Calculated properties

TiRhPtAu in I-4m2
functional: r2SCAN
nearest-neighbour Rh–Au distance: 2.77 Å
nearest-neighbour Ti–Pt distance: 2.77 Å
nearest-neighbour Ti–Rh distance: 2.77 Å

Rb3YAc2O6 in C2/m
functional: r2SCAN
nearest-neighbour Y–O distance: 2.34 Å
nearest-neighbour Ac–O distance: 2.54 Å
nearest-neighbour Rb–O distance: 2.92 Å

terbium(III) telluride in Fddd
functional: r2SCAN+rVV10
nearest-neighbour Tb–Te distance: 3.06 Å

HfFe6Ge6 in Immm
functional: r2SCAN
nearest-neighbour Fe–Ge distance: 2.48 Å
dNN(Ge–Ge): 2.57 Å
nearest-neighbour Hf–Ge distance: 2.76 Å

Rb3Tl2Br9 in P-3m1
functional: r2SCAN+rVV10
nearest-neighbour Tl–Br distance: 2.64 Å
nearest-neighbour Rb–Br distance: 3.79 Å

CaCu5-type YbCu5
functional: r2SCAN
dNN(Cu–Cu): 2.47 Å
nearest-neighbour Yb–Cu distance: 2.89 Å

Sr3CuGa2 in Pnma
functional: r2SCAN
nearest-neighbour Cu–Ga distance: 2.55 Å
nearest-neighbour Sr–Cu distance: 3.13 Å
nearest-neighbour Sr–Ga distance: 3.19 Å

Cm(OH)2Cl in P2_1/m
functional: r2SCAN
nearest-neighbour O–H distance: 0.97 Å
shortest Cm–O bond length: 2.40 Å
nearest-neighbour H–Cl distance: 2.53 Å

Ca4P2Se in Fd-3m
functional: r2SCAN+rVV10
nearest-neighbour Ca–P distance: 2.84 Å
nearest-neighbour Ca–Se distance: 2.90 Å

Pm3AuO6 in P-1
functional: r2SCAN
nearest-neighbour Au–O distance: 2.00 Å
nearest-neighbour Pm–O distance: 2.28 Å

Ba2AgIn2 in C2/m
functional: r2SCAN
dNN(In–In): 2.87 Å
nearest-neighbour Ag–In distance: 2.93 Å
nearest-neighbour Ba–Ag distance: 3.54 Å
nearest-neighbour Ba–In distance: 3.54 Å

C6H3KN2O4 in Cc
functional: r2SCAN+rVV10
nearest-neighbour C–H distance: 1.08 Å
nearest-neighbour O–H distance: 1.17 Å
nearest-neighbour C–O distance: 1.23 Å
nearest-neighbour C–N distance: 1.33 Å
nearest-neighbour K–O distance: 2.67 Å

ThIr2Ge2 in P4/nmm
functional: r2SCAN
nearest-neighbour Ir–Ge distance: 2.44 Å
nearest-neighbour Th–Ir distance: 3.24 Å

La2AuZn3Al4 in P-4m2
functional: r2SCAN
nearest-neighbour Zn–Al distance: 2.53 Å
nearest-neighbour Au–Al distance: 2.57 Å
nearest-neighbour La–Zn distance: 3.30 Å

Ca2Ag3Ga4Sn in P-4m2
functional: r2SCAN
nearest-neighbour Ag–Ga distance: 2.52 Å
nearest-neighbour Ga–Sn distance: 2.74 Å
nearest-neighbour Ca–Ag distance: 3.27 Å

CaMnIn4O8 in R3m
functional: r2SCAN+U
nearest-neighbour In–O distance: 2.11 Å
nearest-neighbour Mn–O distance: 2.16 Å
nearest-neighbour Ca–O distance: 2.19 Å